Computed values

When an O atom (bonded to 2 Si at 1.63 to 1.65 Å with an angle of 132°; 3.3 Å from the defect's centre; 1.8 Å into the amorphous SiO2 from the interface) at an O vacancy (charge 0; 0.3 Å into the Si0.75Ge0.25 from the interface) in a stack of SiO2/Si0.75Ge0.25(001) stack with the Si0.75Ge0.25 coherently strained to silicon is calculated with HSE06 (remark: one small model of the interface; the alloy is an ordered stand-in), the net charge on O from ground-state IAO population analysis is -0.91 e.
We ran one-shot HSE06 on r2SCAN+rVV10 orbitals and geometries on a (111) slab in vacuum with 5 cation layers cut from bulk rhombohedral HfO2 (space group R3) (indexed on a 5.1 × 5.1 × 5.1 Å cell, with 4 H2O taken up on each face per 44 Å² cell, faces named by its polarization as cut) (remark: not checked against measurements; the film left that phase as it relaxed, and what it became depends on the search; some molecules are loosely bound and turn easily; sensitive to the arrangement of H; the k-mesh can miss a band edge) and found that its ionization energy I at the face with positive polarization charge is 7.77 eV and its ionisation energy I of the surface with negative bound charge is 6.30 eV.